- grain-boundary diffusion of S in the fcc Rh Σ5 (001) twist boundary: r2SCAN meta-GGA (remark: this method missed its lab check) energy of the substitutional S above the most stable state of S there 0.00 eV, energy of the pair of substitutional S and a vacancy on Rh sites above the most stable state of S there 0.73 eV, energy of the S interstitial or interstitialcy above the most stable state of S there 0.16 eV
- monoclinic HfO2 (P21/c, no. 14), Si_Hf: r2SCAN meta-GGA (remark: this charge state isn't settled) Bader charge of the Si atom (defect charge +4) 3.31 e
- NiSi (Pnma), Br migration by the interstitial mechanism, at rest Br takes a site of Si and pushes that atom out, in the fastest direction, along [010], under 1 bar of Br2, as if the solution stayed dilute and no compound formed: r2SCAN + harmonic transition-state theory (remark: not checked against measurements; the small cell strains the interstitial, raising its energy; the small cell strains the saddle, raising its energy; one saddle of the network is mostly a move of host atoms, with an assumed prefactor; reaching this path from the most stable site may cost more) log10 of the permeability in atoms/(m s) (100 °C) -83.9, log10 of the permeability in atoms/(m s) (400 °C) -38.9, log10 of the permeability in atoms/(m s) (800 °C) -18.0
- Ni2Al3 (P-3m1), In migration by the vacancy mechanism, starting from In on Ni's site and a vacancy of Ni, whose lowest pair has In moved to Al's site: r2SCAN meta-GGA (remark: not checked against measurements; the host rearranges differently round the pair and the lone vacancy) solute-vacancy binding energy (positive if they attract) 0.87 eV
- Pbcn-phase HfO2 with Sr and Ta substituting 3.12% and 6.25% of the cations, respectively, stress-free, one quasi-random Hf29Ta2SrO64 cell: r2SCAN meta-GGA (remark: not checked against measurements) shortest edge of the pseudocubic cell 4.912 Å, middle edge of the pseudocubic cell 5.231 Å, longest edge of the pseudocubic cell 5.755 Å
- h-BN (P63/mmc), Be on B's site next to a vacancy of N, at the measured lattice, charge +1, spin 1/2, about Cs symmetry, nucleus: Be with 3 N at 1.56 to 1.92 Å, part of the defect, 3.0 Å from the atom with the most spin: HSE06 hybrid DFT (remark: this charge is never the stable one) isotropic ⁹Be hyperfine coupling a 0.86 MHz, axial ⁹Be hyperfine coupling b (A∥ = a + 2b) -0.82 MHz, net spin on the atom (in its Voronoi cell) 0.059 electrons, net p spin on the atom (in its PAW sphere) 0.009 electrons
- a-In-Zn-O (cation ratio In:Zn = 1:2), Zn atom (bonded to 4 O; 3.53 Å from the defect) at interstitial H (charge -1; as H on metal; nearest metals Zn at 1.8 Å, In at 2.0 Å, Zn at 2.8 Å, Zn at 3.0 Å and In at 3.0 Å): r2SCAN meta-GGA (remark: not checked against measurements; a learned potential made the glass; usually not the lowest form at this charge; without the cell's charged background, about 0.2 eV higher per unit of positive charge; with the core hole its sign may differ) initial-state Zn 1s binding-energy shift (relative to its element's mean in the defect-free film) 0.11 eV, initial-state Zn 1s binding-energy shift (relative to the same atom without the defect) -0.05 eV
- Al3GaP4 (P-43m, no. 215), F_i, an ordered alloy: HSE06 hybrid DFT (remark: a lower state may be missing; this method missed its lab check) highest stable charge 1 e, lowest stable charge -1 e